formula, case, theory, remark, result
"W(110)-(2×1)-O (0.5 ML, threefold hollow sites)", "tetrakis(dimethylamido)hafnium adsorbed on a full inhibitor layer of butanethiol (bound by BuSH → C4H9S* + ½ H2; 5.3 per nm²), 1.70 nm² slab cell, gas phase at 10 Pa", transition-state theory on r²SCAN+rVV10, not checked against measurements; with estimated vibrations, "log10 of the equilibrium fractional coverage by the intact molecule at 250 °C, ignoring reactions -9.9"
amorphous HfO2 with 6.7 OH per nm², "ZrCl4 adsorbed on a full inhibitor layer of aniline (bound by aniline + OH* → C6H6N* + H2O; 4.2 per nm²), less one molecule per cell,, 1.19 nm² cell", transition-state theory on r²SCAN+rVV10, not checked against measurements; one patch of a glass that a learned potential made; with estimated vibrations, Arrhenius parameter E_a of molecular desorption at 250 °C 1.67 eV; log10 of the desorption prefactor of the molecularly adsorbed species in s⁻¹ at 250 °C 18.1; log10 of the molecular desorption rate constant in s⁻¹ at 150 °C -1.8; log10 of the molecular desorption rate constant in s⁻¹ at 250 °C 2.0; log10 of the molecular desorption rate constant in s⁻¹ at 350 °C 4.6
"Mo(110)-(2×1)-O (0.5 ML, threefold hollow sites)", "reaction RuCp2 → Ru(C5H5)* + C5H5* (RuCp2 = bis(cyclopentadienyl)ruthenium), simulation cell cross-section 1.12 nm²", rev-vdW-DF2//r²SCAN+rVV10, r2SCAN+rVV10 missed its lab check on barriers; a higher saddle may lie on the way, ΔE‡ (from the adsorbed state) 1.20 eV; transition-state energy referenced to the reactants at infinite separation 0.53 eV
pristine (100) surface of TiN, "reaction [C7H6O]* + Mo(CO)6 → [C7H6O]Mo(CO)5* + CO at a full inhibitor layer of benzaldehyde (bound by benzaldehyde → benzaldehyde*; 2.2 per nm²), less one molecule per cell,, 1.78 nm² slab cell, gas phase at 10 Pa", transition-state theory on rev-vdW-DF2//r²SCAN+rVV10, not checked against measurements; with estimated vibrations, log10 of the reaction probability at 250 °C -3.7
OH-terminated amorphous SiO₂ (4.1 OH nm⁻²), "reaction O-[C3H9Si]* + Si(OH)(OtBu)3 → O-Si(OtBu)3* + [C3H9Si]OH (Si(OH)(OtBu)3 = tris(tert-butoxy)(hydroxy)silane) at a full inhibitor layer of (dimethylamino)trimethylsilane (bound by SiMe3(NMe2) + H* → SiC3H9* + C2H7N; 2.8 per nm²), 1.45 nm² slab cell, gas phase at 10 Pa", transition-state theory on ωB97M-V//r²SCAN+rVV10, "not checked against measurements; from a constrained structure, not a true saddle; one patch of a glass that a learned potential made; the slab has a lower form; with estimated vibrations", log10 of the rate constant from the adsorbed state in s⁻¹ at 250 °C -19.3
bare (111) face of copper, "reaction Ru(EtCp)2 → C14H17Ru* + H* (by C-H scission; Ru(EtCp)2 = bis(ethylcyclopentadienyl)ruthenium) at a full inhibitor layer of thiophene (bound by thiophene → C4H3S* + ½ H2; 4.7 per nm²), 1.48 nm² slab cell, gas phase at 10 Pa", transition-state theory on rev-vdW-DF2//r²SCAN+rVV10, "not checked against measurements; a higher saddle may lie on the way; an unconfirmed saddle; the inhibitors move aside, over an unknown barrier; with estimated vibrations", "Arrhenius activation energy E_a with the adsorbed state as initial state, T = 250 °C 2.71 eV; log10 of the rate constant from the adsorbed state in s⁻¹ at 250 °C -12.2; log10(k_−1/s⁻¹) for the reverse step at 250 °C 5.7; log10 of the reaction probability at 250 °C -25.2"
Ru(0001) surface covered by a quarter monolayer of oxygen on hcp sites in a (2×2) pattern, "reaction HfCp(NMe2)3 → C11H22HfN3* + H* (by C-H scission, on the surface's metal atoms; HfCp(NMe2)3 = (cyclopentadienyl)tris(dimethylamido)hafnium), simulation cell cross-section 1.01 nm²", RPBE//r²SCAN+rVV10, not checked against measurements, "E(adsorbed products) − E(separated reactants), with the surface annealed 1.53 eV"
"OH/H₂O-terminated GaN(0001), with OH on 3/4 and H₂O on 1/4 of the topmost Ga atoms", "inhibitor layer of aniline (bound by aniline + OH* → C6H6N* + H2O), simulation cell cross-section 1.05 nm²", r²SCAN+rVV10, this method missed its lab check on layers' densities and losses; sensitive to the site; some protons have moved; the slab has a lower form; this layer may not form, "differential adsorption reaction energy per molecule, 0 → 1 molecules/nm² (negative = exothermic) 0.07 eV"
"Si(100)-(2×1), with one NH2 and one H on each dimer, and every NH2 on the same side of the row", "(cyclopentadienyl)tris(dimethylamido)hafnium adsorbed, 1.18 nm² cell, gas at 10 Pa", transition-state theory on optB88-vdW//r²SCAN+rVV10, not checked against measurements, "log10 of the equilibrium fractional coverage by the intact molecule at 250 °C, ignoring reactions -7.4"
"hydroxylated rutile SnO2(110), with 4.7 terminal OH and 4.7 bridging OH per nm²", "reaction O-H* + Ru(tmm)(CO)3 → O-Ru(CO)3(tmm·H)* (Ru(tmm)(CO)3 = tricarbonyl(trimethylenemethane)ruthenium) at a full inhibitor layer of (dimethylamino)trimethylsilane (bound by SiMe3(NMe2) + H* → SiC3H9* + C2H7N; 2.3 per nm²), 1.29 nm² cell", r²SCAN+rVV10, "not checked against measurements; from a constrained structure, not a true saddle; other bonds change too; sensitive to the slab's thickness", "transition-state energy referenced to the reactants at infinite separation 2.99 eV; ΔE‡ (from the adsorbed state) 3.39 eV; shift of the transition-state energy by the inhibitor, inhibited less uninhibited surface, each at its best site 2.33 eV"
bare cubic-phase TaN(100) with a distortion, "(dimethylamino)trimethylsilane adsorbed, simulation cell cross-section 1.54 nm²", optB88-vdW//r²SCAN+rVV10, not checked against measurements; a structure isn't fully relaxed; its electronic state is in doubt; the ideal slab's distortion is peculiar to this cell, "adsorption energy of the intact molecule, negative when bound -1.23 eV"
amorphous Al₂O₃ surface of 7.2 OH/nm² carrying the O-MoOF₃* product of the MoOF₄ step O-H* + MoOF₄ → O-MoOF₃* + HF, "H2 adsorbed, simulation cell cross-section 1.11 nm²", HSE06-D3(BJ)//r²SCAN+rVV10, not checked against measurements; one patch of a glass that a learned potential made; the slab has a lower form, "adsorption energy of the intact molecule, negative when bound -0.11 eV"
wurtzite CoO(0001) with 5.7 bridging OH per nm² (a model of cobalt's native oxide), "reaction O-H* + Mo(NtBu)2(NMe2)2 → O-Mo(NtBu)(NHtBu)(NMe2)2* (Mo(NtBu)2(NMe2)2 = bis(tert-butylimido)bis(dimethylamido)molybdenum), 1.40 nm² cell, gas at 10 Pa", transition-state theory on HSE06-D3(BJ)//r²SCAN+rVV10, "r2SCAN+rVV10 missed its lab check on sticking probabilities; the product can fall back, so it assumes a further step that takes 1 s; with estimated vibrations", "log10 of the net rate per site in s⁻¹ at 150 °C, ignoring competing reactions 0.8; log10 of the net rate per site in s⁻¹ at 250 °C, ignoring competing reactions -3.1; log10 of the net rate per site in s⁻¹ at 350 °C, ignoring competing reactions -5.7; log10 of the net rate per site in s⁻¹ at 450 °C, ignoring competing reactions -7.6"
"amorphous MoO3 with 4.1 OH per nm² (a model of molybdenum's native oxide), carrying the product of MoOCl4 → MoOCl3* + Cl*", "reaction MoOCl3* + H2 → MoHCl3(OH)*, 1.46 nm² slab cell, gas phase at 10 Pa", transition-state theory on optB88-vdW//r²SCAN+rVV10, "not checked against measurements; one patch of a glass that a learned potential made; the precursor's own reaction is doubtful; the product can fall back, so it assumes a further step that takes 1 s; with estimated vibrations", "log10 of the net rate per site in s⁻¹ at 150 °C, ignoring competing reactions -26.3; log10 of the net rate per site in s⁻¹ at 250 °C, ignoring competing reactions -23.5; log10 of the net rate per site in s⁻¹ at 350 °C, ignoring competing reactions -21.6; log10 of the net rate per site in s⁻¹ at 450 °C, ignoring competing reactions -20.3"
pristine (100) surface of TiC, "(cyclopentadienyl)tris(dimethylamido)hafnium adsorbed, simulation cell cross-section 1.21 nm²", rev-vdW-DF2//r²SCAN+rVV10, not checked against measurements, "adsorption energy of the intact molecule, negative when bound -1.36 eV"
OH-terminated amorphous Ta₂O₅ (4.7 OH nm⁻²), "reaction O-[C5H13O2Si]* + MoCl5 → O-MoCl4* + [C5H13O2Si]Cl at a full inhibitor layer of trimethoxy(propyl)silane (bound by Si(nPr)(OMe)3 + H* → SiC5H13O2* + CH4O; 1.6 per nm²), simulation cell cross-section 1.27 nm²", r²SCAN+rVV10, not checked against measurements; one patch of a glass that a learned potential made; the slab has a lower form, E(adsorbed products) − E(separated reactants) -0.69 eV; net reaction energy with reactants and products at infinite separation -0.19 eV